Ba2PN3 [No. 2], (001) surface, 6.3 Å thick layer by HSE06 -> calculated E_gap 0.99 eV
In2Ga2BAs5 [Cm], (010) surface, 4.0 Å film by HSE06 -> calculated E_gap 2.07 eV
V11Fe [Immm], (001) surface, 12.4 Å film by HSE06 -> calculated E_gap 0.00 eV
ordered Mg0.5Zn0.5S [No. 31] by HSE06 -> calculated E_gap 3.85 eV
Ag4In4Se5S3 [P1] by r²SCAN -> calculated E_gap 0.69 eV
Cu2SnCl6 [No. 146], 2D sheet, 4-layer slab by HISS -> calculated E_gap 2.89 eV
AgCuIn2S4 [No. 121], (100) surface, 5.6 Å thick layer by HSE06 -> calculated E_gap 2.50 eV
Ir8Ni [No. 139] by LDA (VWN) -> calculated E_gap 0.00 eV
K2NaScF6, film, in (100) orientation,, ~12 Å thick, outermost F replaced by Br by HSE06 -> calculated E_gap 5.20 eV
Zr2MoGe2 [No. 127], (100) surface, 10.2 Å thick layer by PBEsol+DMFT -> calculated E_gap 0.00 eV
Gd2S3 [Pnma], (001) surface, 7.5 Å film by PBEsol -> calculated E_gap 1.50 eV [expt.: bulk Gd2S3 (phase not stated): band gap = 2.55 eV]
CsRb2Ag3As2 [No. 166] by DD-r2SCANH -> calculated E_gap 2.30 eV